r²SCAN-D4/SMD//B3LYP-D4 run on B(OH)2-OSi(OH)3 + H3O⁺ acid hydrolysis reaction in water (B-O cleavage, borosilicate glass cluster model), 3 additional explicit waters, etchant concentration 1 mol/L, associative mechanism, alternative to the lowest-energy path located (remark: this method missed its lab check; probably too high, as the hydronium must stay beside the bond) finished: Gibbs energy barrier at 25 °C (largest rise from the reactants or any minimum reached first) = 64.3 kJ/mol
DFT-LDA run on wurtzite Al0.67Sc0.33N alloyed with B at 16.7% of the cation sites, 0 GPa, one Al24Sc16B8N48 quasirandom supercell, spatially uniform +P to −P switching through P6_3/mmc (remark: the same calculation in r2SCAN+rVV10 missed its lab check; real films switch at far lower fields) finished: intrinsic coercive field from the path's steepest slope (forward) = 28.6 MV/cm, intrinsic coercive field from the path's steepest slope (backward) = 15.0 MV/cm
r2SCAN meta-GGA run on amorphous InGaZnO4 of low density (4.75 g/cm³), O atom (bonded to 3 Ga; 3.96 Å from the defect) at interstitial H (charge -1; as a hydroxyl; nearest metals Zn at 2.5 Å, In at 2.8 Å, Ga at 2.9 Å, In at 2.9 Å and Ga at 3.5 Å) (remark: not checked against measurements; a learned potential made the glass; it may ionize in a larger cell; metals trap two of the electrons, and in HSE06 such forms are almost never as stable as charge +1; includes a lasting rearrangement of the glass; without the cell's charged background, about 0.2 eV higher per unit of positive charge; with the core hole its sign may differ) finished: initial-state O 1s binding-energy shift (relative to its element's mean in the defect-free film) = 0.73 eV, initial-state O 1s binding-energy shift (relative to the same atom without the defect) = -0.12 eV
HISS run on β-Si3N4 [P63/m], interstitial H, net spin 1 μB at charge 0 and 0 μB at charge -1, in a metastable form at charge 0 (remark: one charge is never the lowest (negative U)) finished: mass-weighted displacement ΔQ between the charge states (0/-1) = 1.67 amu^½ Å, largest displacement of an atom between the charge states (0/-1) = 0.32 Å
rev-vdW-DF2 run on reaction Ni(dmap)* → Ni(CH3N(CH3)CHCH(CH3)O)* + H* on Si-terminated NiSi2(111), dmap: 1-dimethylamino-2-propoxide (remark: this method missed its lab check; the barrier may be too low, as DFT didn't follow the whole path) finished: activation barrier from the adsorbed reactant = 1.87 eV
r²SCAN-D4/SMD//B3LYP-D4 run on the aqueous cleavage of the Ge-Ge bond of Ge(GeH3)(OH)2-GeH3 (a cluster model of germanium) by H3PO4, 3 further explicit waters, etchant at 1 mol/L, associative path (remark: this method missed its lab check; ωB97M-V's barriers for Ge and SiGe are far above those from measured etch rates) finished: Gibbs energy barrier at 25 °C (largest rise from the reactants or any minimum reached first) = 129.5 kJ/mol, log10 of the Eyring rate per bond in s⁻¹ (25 °C, 1 mol/L of etchant) = -9.9
scalar-relativistic ωB97M-V run on free pair of neutral sulfur and barium atoms, spin treatment: unrestricted, state: lowest found (remark: unlike r2SCAN's) finished: net number of unpaired spins (1.3 Å apart) = 0.00
r²SCAN-D4/SMD//B3LYP-D4 run on the aqueous cleavage of the Si-Si bond of SiH(SiH3)2-SiH3 (a cluster model of silicon) by water (helped by F⁻), 3 further explicit waters, etchant at 1 mol/L, associative path (remark: this method missed its lab check; the change with temperature is unreliable) finished: log10 of the Eyring rate per bond in s⁻¹ (80 °C, 1 mol/L of etchant) = -6.7